Calculated properties

At the r2SCAN+SOC level, TiCuB (#63) shows a ΔHf of -0.64 eV per atom.
At the r2SCAN level, Ir6Al2B (#225) shows a density of electronic states g(E) within roughly 0.2 eV on either side of the Fermi level of 0.505 states/eV per atom.
According to PBEsol+SOC, Zr2MgAl (#65) (on the lattice of Zr2ZnAl) (remark: doubtful) has an average Fermi velocity of 3.215 10⁵ m/s.
According to GFN1-xTB (tight binding), InGa2P3 (I-4m2) (-1.5% biaxial strain in the (001) plane) has a mean atomic volume of 23.1 Å³/atom.
At the PBEsol level, anhydrous copper nitroprusside (FeCuC5N6O) (-2.4% biaxial strain in the (001) plane) shows a mean atomic volume of 18.4 Å³/atom.
At the WC level, CsRbNa2S2 (#99) shows an elastic modulus C13 of 18.26 GPa, an elastic modulus C33 of 34.40 GPa, an elastic modulus C44 of 10.53 GPa, a Poisson's ratio from the Hill-averaged bulk and shear moduli of 0.281, a polycrystalline longitudinal sound velocity of 3.555 km/s and a transverse sound velocity vt of the polycrystalline aggregate of 1.963 km/s.
At the r2SCAN level, ZrRuFePb (#216) (on the lattice of ZrRuFeSn) shows an average nearest-neighbour interatomic distance of 2.742 Å and an average Pb-site bond length (8 nearest neighbors) of 2.742 Å.
At the HSE06 level, SrAg2O2 (#141) (remark: doubtful: two programs disagree under PBEsol) shows a lowest zone-center optical phonon frequency (negative if imaginary) of -68.22 1/cm.